Task: estimate the LAK on r2SCAN geometries result for a Zn atom (bonded to 4 O; 3.95 Å from the defect) at an O vacancy holding one H (charge +1; as H on metal; the missing O was bonded to 2 In and 1 Ga; nearest metals Ga at 1.9 Å, In at 2.4 Å, In at 2.9 Å, Zn at 3.3 Å and Zn at 4.0 Å) in InGaZnO4 (amorphous, low density, 4.75 g/cm³) (remark: such values missed their lab check; a learned potential made the glass).
Answer: ⁶⁷Zn quadrupole coupling C_Q (eQV_zz/h) 18.5 MHz

Q: What does r2SCAN+rVV10 give for the polar Pca2₁ phase of Hf0.5Zr0.5O2 with 6.25 cat.% Nb and N on 3.12% of anion sites (cell and ions relaxed to zero stress, single Hf15Zr15Nb2O62N2 SQS cell) (remark: not checked against measurements)?
A: The average high-frequency dielectric constant ε∞ is 5.10.

Q: What does r2SCAN ΔSCF on r2SCAN+rVV10 geometries give for a Si atom (in Cl2Si; bonded to 2 Cl, and to 3 Ru of the surface) of reacted SiHCl3 (split into Cl2Si (on Ru), H (on Ru) and Cl (on Ru)) on bare Ru(0001) (coverage 0.99 per nm²) (remark: its lab check passed, but had no case like this; other products may be lower)?
A: The EB(Si 2p3/2) (EF = 0, calibrated to one experimental line) is 100.14 eV.

Q: What does rev-vdW-DF2 give for CCCC* dissociation into CCC* and C* on the Al-terminated RuAl(100) surface (remark: this method missed its lab check)?
A: The barrier height from the adsorbed reactant to the transition state is 2.00 eV.